Simulation summary

We ran r²SCAN on SrPdCuZn2 [Imm2] and found that its modulus of the palladium nuclear quadrupole coupling e²Qq/h is 78.2 MHz, its maximum palladium nuclear quadrupole resonance (NQR) frequency is 21.9 MHz, its main component V$_{zz}$ of the EFG tensor at Cu is -2.59 ×10²¹ V/m², its electric field gradient asymmetry η at the copper nucleus is 0.24, its modulus of the copper nuclear quadrupole coupling e²Qq/h is 13.8 MHz and its maximum copper nuclear quadrupole resonance (NQR) frequency is 6.96 MHz.
When ZrPd$_2$Ag intermetallic [Pmmn] is calculated with r²SCAN, the modulus of the palladium nuclear quadrupole coupling e²Qq/h is 29.4 MHz, the maximum palladium nuclear quadrupole resonance (NQR) frequency is 8.73 MHz, the main component V$_{zz}$ of the EFG tensor at Ag is 10.5 ×10²¹ V/m² and the electric field gradient asymmetry η at the silver nucleus is 0.26.